- Ir(111) slab with a p(2×2) array of O adatoms in threefold fcc positions (¼ monolayer), surface Ir atom (bonded to O and 9 Ir, and to C of the adsorbate; 1.0 Å below the adsorbate-free surface's top heavy atom; one of 2 alike) beside intact adsorbed dicobalt hexacarbonyl tert-butylacetylene, surface coverage 0.98 nm⁻²: r2SCAN ΔSCF on r2SCAN+rVV10 geometries (remark: its lab check passed, but had no case like this; at best metastable, as a reacted form is lower) core-level Ir 4f7/2 binding energy (from the Fermi level, calibrated to one measured line) 60.91 eV, core-level Ir 4f7/2 binding-energy shift (relative to the substrate's own line) 0.11 eV, initial-state part of the Ir 4f7/2 shift (relative to the substrate's own line) -0.07 eV, final-state (screening) part of the Ir 4f7/2 shift (relative to the substrate's own line) 0.18 eV